formula & space group & system & theory & partial charge q from Bader analysis of one O atom 2.7 Å away from the defect center, the higher in signed value of 2 types there [e] & net atomic charge from Bader analysis for one O atom 2.8 Å from the center of the defect [e] & O Bader charge averaged over 2 atoms located 2.9 Å from the center of the defect [e] & net atomic charge from Bader analysis for one O atom 3.1 Å from the center of the defect [e] & net atomic charge from Bader analysis for one O atom 3.3 Å from the center of the defect [e] & net atomic charge from Bader analysis for one Hf atom 3.3 Å from the center of the defect [e] \\
\hline
monoclinic HfO$_{2}$ & P2$_{1}$/c, no. 14 & Te-for-O substitution, charge state +2, at the O site coordinated by 3 Hf at 2.04–2.14 Å & r²SCAN & -1.31 & -1.36 & -1.33 & -1.35 & -1.35 & 2.58 \\